Calculated properties

Ca3PdGa2 (Pnma)
functional: r2SCAN meta-GGA
plasma frequency: 2.91 eV
rms Fermi velocity: 3.66 ×10⁵ m/s
resistivity times mean free path: 22.6 ×10⁻¹⁶ Ω m²
lowest plasma frequency: 1.98 eV
highest plasma frequency: 4.18 eV
resistivity times mean free path along best axis: 11.5 ×10⁻¹⁶ Ω m²

monoclinic Y4PdPS2 (No. 10)
functional: r2SCAN meta-GGA
plasma frequency: 2.50 eV
rms Fermi velocity: 3.44 ×10⁵ m/s
resistivity times mean free path: 28.0 ×10⁻¹⁶ Ω m²
lowest plasma frequency: 2.08 eV
highest plasma frequency: 2.90 eV
resistivity times mean free path along best axis: 21.9 ×10⁻¹⁶ Ω m²

orthorhombic La4Ge2C (No. 64)
functional: r2SCAN meta-GGA
plasma frequency: 0.65 eV
rms Fermi velocity: 2.78 ×10⁵ m/s
resistivity times mean free path: 337 ×10⁻¹⁶ Ω m²
lowest plasma frequency: 0.30 eV
highest plasma frequency: 0.80 eV
resistivity times mean free path along best axis: 225 ×10⁻¹⁶ Ω m²

Y2ScZrO (P4/mmm)
functional: r2SCAN meta-GGA
plasma frequency: 2.50 eV
rms Fermi velocity: 2.23 ×10⁵ m/s
resistivity times mean free path: 19.8 ×10⁻¹⁶ Ω m²
lowest plasma frequency: 2.47 eV
highest plasma frequency: 2.54 eV
resistivity times mean free path along best axis: 17.3 ×10⁻¹⁶ Ω m²